We ran r2SCAN+rVV10 on MgSnSe (P-3m1) and found that its enthalpy of formation is -0.91 eV atom⁻¹.
When MnCu4C2S2 (P-42m) is calculated with r2SCAN+rVV10, the enthalpy of formation is 0.00 eV atom⁻¹.
When SrFeAsO (I-4m2) is calculated with DFT (r2SCAN), the enthalpy of formation is -1.43 eV atom⁻¹.
When BiAl3Te6 (P-1) is calculated with r2SCAN+rVV10, the enthalpy of formation is -0.42 eV atom⁻¹.
When Ta3Sb4 (C2/m) is calculated with r2SCAN+rVV10, the enthalpy of formation is -0.02 eV atom⁻¹.
When Ba2AgC (C2/m) is calculated with DFT (r2SCAN), the enthalpy of formation is -0.13 eV atom⁻¹.
When Cu2Ni2O5 (P-1) is calculated with r2SCAN+U, the enthalpy of formation is -0.90 eV atom⁻¹.
We ran r2SCAN+rVV10 on RbLiGe2Te3 (P63/m) (NSP calculation) and found that its enthalpy of formation is -0.49 eV atom⁻¹.
We ran r2SCAN+U on K2Na4Co2O5 (P42/mnm) and found that its enthalpy of formation is -1.41 eV atom⁻¹.
We ran r2SCAN+rVV10 on NiSi2Se5F (P1) and found that its enthalpy of formation is -0.82 eV atom⁻¹.
When Ag2InAlO4 (P-3m1) is calculated with r2SCANh, the enthalpy of formation is -1.62 eV atom⁻¹.
When Ba3Ru2P4 (Immm) is calculated with DFT (r2SCAN), the enthalpy of formation is -1.03 eV atom⁻¹.